Computed values

Calculations on the reaction N-SiHCl2* + NH2 → N-SiCl2* + NH3 (hydrogen abstraction by a radical; following N-H* + SiHCl3 → N-SiHCl2* + HCl; the grafted Si is bonded to one NH of the surface) on NH2/NH-terminated β-Si3N4(0001) (6.0 and 6.0 nm⁻², respectively) (slab area 1.50 nm² per cell) with r2SCAN+rVV10 yield a theoretical E_gap (thin slab, incl. surface states, before reaction) of 4.03 eV, a theoretical band gap of the thin slab at the transition state (surface states included) of 1.08 eV and a theoretical electronic gap of the thin slab model with its surface states following the reaction and release of any volatile product of 1.85 eV. Calculations on the reaction Si-H* + Al(iBu)3 → Si-Al(iBu)2* + isobutane (ligand exchange on a hydrogen-ended surface) on Si(100)-(2×1), with one H on each dimer atom (1.18 nm² cell) with r2SCAN+rVV10 (remark: crowded by its periodic images; its k-points omit Γ, so the gap may be too wide) yield a theoretical band gap of the thin slab at the transition state (surface states included) of 1.70 eV. With HSE06-D3(BJ)//r2SCAN+rVV10, we obtain for the reaction O-GeCl3* + NH3 → O-GeCl2(NH2)* + HCl (co-reactant's ligand exchange; following O-H* + GeCl4 → O-GeCl3* + HCl; the grafted Ge is bonded to one O of the surface) on α-cristobalite SiO2(101) with a single-silanol surface concentration of 4.9 × 10¹⁴ cm⁻² (slab area 1.63 nm² per cell) a theoretical E_gap (thin slab, incl. surface states, before reaction) of 6.45 eV, an E_HOMO − E_vac of the slab before the reaction step of -9.11 eV, an energy of the slab's lowest unoccupied state relative to the vacuum level before reaction of -2.66 eV, a theoretical band gap of the thin slab at the transition state (surface states included) of 5.22 eV, a theoretical electronic gap of the thin slab model with its surface states following the reaction and release of any volatile product of 6.72 eV and a highest occupied level of the slab relative to the vacuum level after the reaction and removal of any gaseous product of -8.63 eV.